We ran HISS on interstitial O atom in the vicinity of the a-HfO2/a-Al2O3 interface (0.9 Å into the amorphous HfO2 from interface 1, bonded to 1 Hf + 1 O at charge +2, bonded to 2 Al + 1 Hf at charge -2) (remark: one site in one model; includes a wider rearrangement of the stack; not converged with the cell's size; the same calculation in HSE06 missed its lab check) and found that its effective electron correlation energy, U_eff, of the defect in charge state +1 is 0.73 eV.

When an O atom (bonded to 2 Si at 1.62 to 1.64 Å with an angle of 133°; 2.6 Å from the defect's centre; 1.5 Å into the amorphous SiO2 from the interface) at interstitial H (charge 0; spin moment 1 μB; 0.1 Å into the Si from the interface) in a stack of (001)Si/SiO2 structure (model no. 2) is calculated with PBEsol ΔSCF on HSE06 geometries (remark: atoms' shifts narrowly missed their lab check; one small model of the interface), the O 1s core-level shift in the initial-state approximation, with respect to the same atom in the absence of the defect is 0.03 eV and the final-state relaxation contribution to the O 1s BE shift vs. the same atom with no defect is 0.12 eV.

We ran RPBE on r2SCAN+rVV10 geometries on Cs single atom on a free-standing 1H-WSe2 monolayer with a single O-for-Se substitution in the top Se layer (remark: the same calculation in r2SCAN+rVV10 missed its lab check) and found that its E_ads at the most favorable site, referenced to the isolated atom, positive for binding is 1.04 eV, its transition-state energy relative to the isolated atom, for passage through the sheet is 10.06 eV, its energy of the lowest-energy site referenced to the adatom on the pristine sheet is -0.42 eV and its ETS for penetration vs. adatom on the pristine sheet is 10.68 eV.

We ran PBEsol with spin–orbit coupling + Landauer transport on the O-doped Σ3 (112)[1-10] symmetric tilt grain boundary of fcc Ir (at interstitial sites, 2.76 atoms nm⁻² of solute) (remark: the same calculation in r2SCAN missed its lab check on pure metals' clean boundaries; may not be converged) and found that its change in specific resistance relative to the clean grain boundary is -0.025 fΩ m², its areal resistance is 0.577 fΩ m², its average probability of electron reflection is 52.3 % and its conductance per area from the Landauer formula is 0.9065 ×10¹⁵ S/m².

We ran HISS + transition-state theory with r2SCAN prefactors on H interstitial in 1:1:2 (In:Ga:Zn) amorphous In-Ga-Zn oxide (162-atom supercell, sample 4) (remark: a learned potential made the glass; the activation energy is too high, to judge by measurements) and found that its log10 D0 (cm²/s), q = +1, 100–400 °C is -2.0.

We ran HSE06 ΔSCF on r2SCAN geometries on a Zn atom (neighbours O at 1.98, 1.99, 1.99 and 2.03 Å; nearest metal Ga at 3.06 Å) in amorphous ternary oxide containing gallium and zinc in a mole ratio of 5 to 1 (defect-free, melt-quenched sample 3) (remark: not checked against measurements; a learned potential made the glass) and found that its core-electron binding energy shift ΔCEBE of Zn 2p from the Zn mean in the defect-free film is -0.03 eV.

When an O–W defect pair (O(i)–W(Hf)) in HZO (HfZrO4) (Pc) (polar orthorhombic phase, Hf and Zr in alternate (001) planes, charge +1, spin 1/2, about C1 symmetry, nucleus: Hf with 7 O at 2.02 to 2.25 Å, 3.14 Å from the atom with the most spin) is calculated with r2SCAN on HSE06 geometries (remark: hardly checked against measurements for such a metal; this charge is never the stable one; the isotropic part lacks core polarization), the isotropic component of the ¹⁷⁷Hf hyperfine tensor is -2.84 MHz and the axial part (A∥ − A_iso)/2 of the ¹⁷⁷Hf hyperfine tensor is -0.15 MHz.

When the second transition state in the aqueous cleavage of the Al-O bond of Al(OH)2(H2O)-OAl(OH)2(H2O) (a cluster model of Al2O3) by oxalic acid (3 further explicit waters, etchant at 1 mol/L, a path on which the metal first binds the new group; at this point: Al-O forms) is calculated with ωB97M-V/SMD//B3LYP-D4, the Wiberg bond index of the Al–O bond to the leaving group is 0.46, the intrinsic atomic orbital (IAO) charge on the Al center is 1.55 e, the IAO partial charge of the leaving oxygen atom is -0.91 e and the Wiberg index for the partially formed Al-O bond is 0.04.